DFT results

DFT-r2SCAN predicts that (0001) cleavage with H occupying interstitial sites on the fracture plane in Ru (ruthenium) (P63/mmc) (7.9 H atoms/nm² (1 per 2 primitive surface cells), charge-neutral supercell, cleaved between atomic layers 2.13 Å apart) has a change in relaxed work of separation per H atom (bulk-to-surface segregation energy, negative if embrittling) of -0.99 eV and a relative change in relaxed work of separation with respect to the pure crystal of -21.8 %.